First-principles data

Crystal & Symmetry & Case & Functional & Remark & Result \\
\hline
trigonal KAgBr$_{2}$ & P$\bar{3}$m1 & - & PET-OMAD-S (machine-learned potential) & - & volume per atom 28.1 Å³ per atom \\
trigonal Ga$_{3}$NAs$_{2}$ & P3m1 & - & DFT (LDA) & - & DOS within ~0.2 eV of E$_{F}$ 0.101 states/eV per atom \\
rhombohedral Zr$_{2}$Ti$_{2}$CN$_{3}$ & R$\bar{3}$m & - & DFT-PBEsol & - & formation energy from the elements -1.68 eV/atom \\
trigonal Pt$_{3}$Ni$_{5}$Si$_{4}$ & P3m1 & - & PET-OMat-S (machine-learned potential) & - & bulk elastic modulus 159 GPa \\
Nb4SSe7 & P3m1 & -1% biaxial strain in the (0001) plane & PBE+D3(BJ) & doubtful & DOS within ~0.4 eV of E$_{F}$ 0.685 states/eV per atom \\
cubic Pd$_{3}$Fe & Fm$\bar{3}$m & - & MEAM (force field) & without LO-TO splitting & ω$_{max}$(Γ) 256 cm^-1 \\
cubic hafnium mononitride & Fm$\bar{3}$m & lattice fixed to that of TiN & DFT-PBEsol & - & DOS within ~0.2 eV of E$_{F}$ 0.243 states/eV per atom; Fermi velocity averaged over the Fermi surface 12.85 10⁵ m/s \\
cubic Rb$_{4}$VS$_{4}$ & P$\bar{4}$3m & - & DFT-PBE & - & lattice constant a 6.707 Å; density 2.868 g cm⁻³; nearest-neighbor distance averaged over all atoms 2.733 Å; shortest V–neighbor distance in the first coordination shell 2.249 Å; maximum first-shell bond length around vanadium 2.249 Å \\